Computed values

TPSS gives hexagonal La₂O₃ [P3̄m1] ((0001) biaxial strain, ε = +1.6%) an electron effective mass of 1.29 m_e.
PBEsol gives Pb₂Cs₂Cl₃Br₃ [Cm] ((100) biaxial strain, ε = -0.8%) an electron effective mass of 0.33 m_e.
r2SCAN+rVV10 gives PbSnO2 [Cmc21] (at 3 GPa) (remark: doubtful: the k-points may have missed a band edge, or a crossing of bands) an electron effective mass of 0.26 m_e.
PBEsol gives TaAl₂SbO₈ [P2] an electron effective mass of 0.66 m_e.
LDA gives TaSbO₅ [I4mm] an electron effective mass of 0.91 m_e.
PBE gives Na₂TeO₃ [Pma2] (uniaxial strain ∥ [100]: +1.5%) an electron effective mass of 1.01 m_e.
PBEsol predicts that ZnLa₂SiO₆ [P4/mmm] has an electron effective mass of 0.56 m_e.
LDA gives an isolated sheet of In₂SeS an electron effective mass of 0.20 m_e.